Formula; Method; Remark; Log10 of the binding constant at 25 °C; Standard Gibbs energy of reaction at 25 °C [kJ/mol]
the aqueous equilibrium [Mg(H2O)6]²⁺ + Br⁻ ⇌ [MgBr(H2O)5]⁺ + H2O; ωB97M-V/SMD//B3LYP-D4 with 12 explicit outer waters; "this method missed its lab check; the method's mean absolute error on like measurements is 2.5 log units"; -2.6; 15.0